Calculated properties

When NiPdSi2 (space group P4mm) is calculated with DFT-r2SCAN, the volume per atom is 13 Å³ per atom.
We ran HSE06+D3 on CSe2 (space group R-3c) and found that its volume per atom is 34 Å³ per atom.
When RbHg2ScTe4 (space group I222) is calculated with MACE-MPA-0 (machine-learned potential), the volume per atom is 43 Å³ per atom.
When Rb2Au6SnGe (space group R3m) is calculated with DFT-PBEsol, the volume per atom is 26 Å³ per atom.
We ran DFT-PBEsol on InAl4As4Sb (space group I-4m2) (at 4 GPa) and found that its volume per atom is 24 Å³ per atom.
We ran DFT-PBEsol on LiNaBi2Se4 (space group P2/m) and found that its volume per atom is 25 Å³ per atom.
We ran DFT-HSE06 on Mn2Co3GaS8 (space group R-3m) (remark: not the ground state) and found that its volume per atom is 17 Å³ per atom.
When TaTi3V6W2 (space group R-3m) (R-3m order with 50% unlike pairs) is calculated with DFT-r2SCAN, the volume per atom is 15 Å³ per atom.